Calculated properties

DFT (LDA) predicts that the (0001) face of magnesium metagermanate ilmenite (13.9-Å-thick slab) has an electron affinity χ of 2.72 eV.
DFT (PBE) predicts that the (100) face of TiGeO<sub>4</sub> (space group Pmn2<sub>1</sub>) (5.8-Å-thick slab) has an electron affinity χ of 4.94 eV.
HSEsol predicts that the (10-10) face of wurtzite indium mononitride (space group P6<sub>3</sub>mc) (9.2-Å-thick slab) has an electron affinity χ of 4.76 eV. In the lab, InN (P63mc) shows an electron affinity of 5.8 eV (approximate value).
PBE+D3(BJ) predicts that the (0001) face of K<sub>2</sub>O (dipotassium monoxide) (space group P-3) (9.1-Å-thick slab) has an electron affinity χ of 1.32 eV.
PBEsol+D3(BJ) gives the (10-10) face of wurtzite indium monoantimonide (4.0-Å-thick slab) an electron affinity χ of 3.65 eV. In the lab, InSb (zincblende, F-43m) shows an electron affinity of 4.59 eV (298 K).
DFT (PBEsol) predicts that the (11-20) face of CuAlTe<sub>2</sub> (copper aluminium ditelluride) (space group R-3m) (7.9-Å-thick slab) has an electron affinity χ of 3.56 eV.
DFT (PBE) gives the (100) surface of orthorhombic MgSiN2 (space group Pna21) (13.3 Å film) an electron affinity χ of 2.59 eV.
DFT (LDA) gives the (010) face of Li<sub>2</sub>CrO<sub>3</sub> (space group Cc) (4.2-Å-thick slab) an electron affinity χ of 3.29 eV.
PBE+D3(BJ) gives a two-dimensional (2D) nanosheet of Bi<sub>2</sub>Te<sub>2</sub>S (space group R3m) (3-layer) (remark: doubtful) an electron affinity χ of 4.12 eV.
HSE06@PBE predicts that the (001) face of Na<sub>4</sub>SnS<sub>4</sub> (sodium orthothiostannate) (space group P-42<sub>1</sub>c) (3.5-Å-thick slab) has an electron affinity χ of 3.27 eV.
DFT (LDA) gives the (10-10) surface of Al2InGaO6 (space group P-3m1) (5.4 Å film) an electron affinity χ of 4.80 eV.
DFT (r2SCAN) gives a two-dimensional (2D) nanosheet of ordered GaTe<sub>0.5</sub>Se<sub>0.5</sub> (space group P3m1) (2-layer) an electron affinity χ of 3.77 eV.
DFT (r2SCAN) predicts that a two-dimensional (2D) nanosheet of Sb<sub>4</sub>AsTe<sub>4</sub>Br (remark: doubtful) has an electron affinity χ of 4.57 eV.
PBEsol+D3(BJ) gives the (100) surface of AgInSe2 (space group P4/nmm) (7.9 Å film) an electron affinity χ of 4.48 eV.
PBEsol+D3(BJ) gives a two-dimensional (2D) nanosheet of CdCl<sub>2</sub> (cadmium dichloride) (space group R-3m) (3-layer) an electron affinity χ of 4.20 eV.
DFT (PBE) predicts that the (110) face of Be<sub>3</sub>ZnO<sub>4</sub> (space group Amm2) (6.4-Å-thick slab) has an electron affinity χ of 3.34 eV.
HSE06@PBE predicts that the (11-20) face of ordered ZnS<sub>0.5</sub>Se<sub>0.5</sub> (space group P3m1) (7.8-Å-thick slab) has an electron affinity χ of 3.21 eV.
DFT (LDA) gives the (11-20) face of BaMgC<sub>2</sub>O<sub>6</sub> (space group R-3m) (7.5-Å-thick slab) an electron affinity χ of 2.97 eV.
PBE+D3(BJ) predicts that a (111)-cut slab of Na<sub>2</sub>S (sodium monosulfide) (thickness ~11 Å, K replacing the outermost Na atoms) has an electron affinity χ of 0.92 eV.
DFT (PBEsol) gives the (010) face of ordered In<sub>0.25</sub>Ga<sub>0.75</sub>P (space group Cm) (5.9-Å-thick slab) an electron affinity χ of 4.96 eV.
DFT (PBE) predicts that the (110) face of half-Heusler TiPtGe (4.2-Å-thick slab) has an electron affinity χ of 4.14 eV.
DFT (LDA) predicts that the (11-20) face of CuPt-type In<sub>0.5</sub>Ga<sub>0.5</sub>As (8.4-Å-thick slab) has an electron affinity χ of 4.20 eV.
hybrid DFT (HSE06) gives the (100) surface of rutile TiO2 (space group P42/mnm) (13.9 Å film) an electron affinity χ of 4.93 eV. As measured, TiO2 (rutile, P42/mnm) has an electron affinity of 4 eV (single crystal, derived from Au barrier height, assuming effective mass 9 m0, Au Schottky barrier).
DFT (PBE) gives a sheet of WMoO6 (space group Pmc21) (2 layers) (remark: doubtful) an electron affinity χ of 8.27 eV.
DFT (PBEsol) gives the (0001) face of ilmenite lithium metaniobate (14.2-Å-thick slab) an electron affinity χ of 2.75 eV. Experimentally, LiNbO3 (R3c) has an electron affinity of 1.5 eV.
DFT (PBE) gives the (111) face of antifluorite dimagnesium silicide (11.0-Å-thick slab) an electron affinity χ of 2.59 eV.
DFT (LDA) gives the (11-20) face of ordered ZnSe<sub>0.5</sub>Te<sub>0.5</sub> (space group P3m1) (8.3-Å-thick slab) an electron affinity χ of 3.58 eV.
r2SCAN+rVV10 gives a 2D sheet of GeBiSbTe4 (space group R3m, #160) (2-layer stack) (remark: doubtful) an electron affinity χ of 4.12 eV.
DFT (LDA) predicts that a two-dimensional (2D) nanosheet of In<sub>3</sub>Ga<sub>3</sub>Se<sub>2</sub>Te<sub>4</sub> (space group Cm) (1L) (remark: doubtful) has an electron affinity χ of 4.20 eV.
hybrid DFT (HSE06) gives Sb<sub>Bi</sub><sup>0</sup> in a sheet of BiSbSeTe<sub>2</sub> (simulation box of 35 atoms) (remark: doubtful) an electron affinity χ of 4.43 eV.
revPBE predicts that the (001) face of MgSiO<sub>3</sub> (magnesium metasilicate) (space group C2/m) (22.1-Å-thick slab) has an electron affinity χ of 2.88 eV.
PBE0@PBE predicts that the (11-20) face of Al<sub>2</sub>O<sub>3</sub> (aluminum(III) oxide) (space group R-3) (9.6-Å-thick slab) has an electron affinity χ of 2.83 eV. Experiment gives Al2O3 (amorphous) an electron affinity of 3 eV.